Li6VCl8 (Fm-3m) | r2SCAN | ΔH$_{f}$: -2.01 eV/atom
Ir$_{6}$YLuB$_{3}$C (No. 187) | SCAN (remark: doubtful: it includes the strain energy of another functional's geometry) | ΔH$_{f}$: -0.56 eV/atom
Al$_{4}$Ni$_{3}$ (No. 12) | PBEsol (remark: doubtful: it includes the strain energy of another functional's geometry) | ΔH$_{f}$: -0.36 eV/atom
hexagonal antiperovskite Ba$_{3}$LiN | AM05 | ΔH$_{f}$: -0.41 eV/atom
SnZnCTe (No. 160) | PBEsol | ΔH$_{f}$: 0.41 eV/atom
Sn$_{4}$S$_{3}$O$_{5}$ (No. 1) | PBE | ΔH$_{f}$: -0.91 eV/atom
BiSbTe$_{3}$, free-standing 2D crystal | WC (remark: doubtful: it includes the strain energy of another functional's geometry) | ΔH$_{f}$: -0.12 eV/atom
ZnMn2Se4 (Fd-3m) | PBEsol | ΔH$_{f}$: -0.44 eV/atom
nickel monosilicide (No. 59) | PBEsol | ΔH$_{f}$: -0.54 eV/atom; vs experimental value: NiSi (Pnma): formation enthalpy = -20.6 kcal/mol (298 K)
wurtzite InSb (P63mc) | PET-OMAD-S (machine-learned potential) | ΔH$_{f}$: -0.07 eV/atom; vs experimental value: InSb (F-43m): formation enthalpy = -7.44 kcal/mol (298 K)
CdI2-type MgBr2 (P-3m1) | PET-OMAD-S+D3(BJ) (machine-learned potential) | ΔH$_{f}$: -1.77 eV/atom; vs experimental value: formation enthalpy = -123.7 kcal/mol, or -1.788 eV/atom (CdI2 type, 298 K)
InCsTe$_{3}$ (No. 14) | PBE (remark: doubtful: it includes the strain energy of another functional's geometry) | ΔH$_{f}$: -0.56 eV/atom
zirconium triselenide (No. 11) | r2SCAN+D3(BJ) | ΔH$_{f}$: -1.25 eV/atom
Zn$_{5}$CdS$_{4}$Te$_{2}$ (No. 8) | MACE-MPA-0+D3(BJ) (machine-learned potential) | ΔH$_{f}$: -0.65 eV/atom
PtSn$_{3}$Se$_{8}$ (No. 164) | LDA (remark: doubtful: it relaxed to a cell whose proportions differ from the given one's by over 8%) | ΔH$_{f}$: -0.35 eV/atom
PdPtSi$_{2}$ (No. 11) | rev-vdW-DF2 (remark: doubtful: it includes the strain energy of another functional's geometry) | ΔH$_{f}$: -0.56 eV/atom
NbTaC$_{2}$ (No. 12) | PBE | ΔH$_{f}$: -0.65 eV/atom
ordered GaTe₀.₂₅Se₀.₂₅S₀.₅ (Cm, No. 8), 2D sheet, layer number N = 1 | MACE-MPA-0+D3(BJ) (machine-learned potential) | ΔH$_{f}$: -0.50 eV/atom
Bi$_{2}$MnSe$_{2}$Te$_{2}$ (No. 166), free-standing 2D crystal, 1-layer | MACE-MPA-0+D3(BJ) (machine-learned potential) | ΔH$_{f}$: -0.25 eV/atom
YAlN2 (R-3m) | LDA (remark: doubtful: it includes the strain energy of another functional's geometry) | ΔH$_{f}$: -1.68 eV/atom
Sc$_{4}$As$_{3}$P (No. 221) | r2SCAN | ΔH$_{f}$: -1.63 eV/atom
Sn6Ge3Si5 (Cm) | r2SCAN | ΔH$_{f}$: 0.12 eV/atom
TiWN (P3m1) | PBE | ΔH$_{f}$: -0.77 eV/atom
tantalum tetratelluride (No. 124) | PBEsol (remark: doubtful: it includes the strain energy of another functional's geometry) | ΔH$_{f}$: -0.25 eV/atom